DFT results

MACE-MPA-0 (machine-learned potential) run on Sc3GaAlN5 in R3m finished: formation energy = -1.40 eV per atom
LAK run on Mg₃SiO₅ in R3m, no. 160 (remark: doubtful: it includes the strain energy of another functional's geometry) finished: formation energy = -2.91 eV per atom
DFT-PBE run on Fe₅Rh₄Cu in P4/m, no. 83 finished: formation energy = 0.00 eV per atom
rSCAN run on Ti2NbN3 in P-3m1 (remark: doubtful: it includes the strain energy of another functional's geometry) finished: formation energy = -1.67 eV per atom
DFT-PBE run on Ge₅Si₉ in R3m, no. 160 finished: formation energy = 0.02 eV per atom
DFT-PBEsol run on RhMn in Pm-3m finished: formation energy = -0.08 eV per atom
DFT-PBE run on Ga2AlAs2Sb in Cm finished: formation energy = -0.30 eV per atom
PW91 run on ZrCo₄Al₈ in I4/mmm, no. 139 finished: formation energy = -0.54 eV per atom
DFT-PBEsol run on Hf₂Ti₆CN₃ in C2/m, no. 12 finished: formation energy = -1.26 eV per atom
DFT-PBEsol run on Hf₂V₂Si₃Ge in Pm, no. 6 (remark: doubtful: it includes the strain energy of another functional's geometry) finished: formation energy = -0.55 eV per atom
AM05 run on SnReTe₄ in P-6m2, no. 187 (remark: doubtful: it includes the strain energy of another functional's geometry) finished: formation energy = 0.17 eV per atom
DFT-PBEsol run on Hf3SiO4 in Imm2 finished: formation energy = -2.19 eV per atom